Formula  Symmetry  Case  Method  Remark  Result
orthorhombic IrTiZr  Imma, orthorhombic  -0.5% biaxial strain in the (001) plane  r2SCAN  -  longest Ir bond length in the first coordination shell 3.151 Å; out-of-plane strain ε$_⊥$ for the (001) orientation 0.500 %
AuAg8  I4/mmm  +1% biaxial strain in the (001) plane  GFN1-xTB (tight binding)  -  E$_{strain}$ 0.591 meV/atom; average in-plane stress (σ$_{xx}$ + σ$_{yy}$)/2 (tensile > 0) 0.521 GPa
rhombohedral ZrMnSc$_2$O$_6$  R3, rhombohedral  -  r2SCAN  doubtful  hole conductivity effective mass (directional harmonic mean) 4.556 m_0
orthorhombic Sc$_2$GaN$_3$  Cmcm, orthorhombic  -1.5% biaxial strain in the (100) plane  r2SCAN  -  longest Ga bond length in the first coordination shell 2.220 Å; out-of-plane strain ε$_⊥$ for the (100) orientation 1.694 %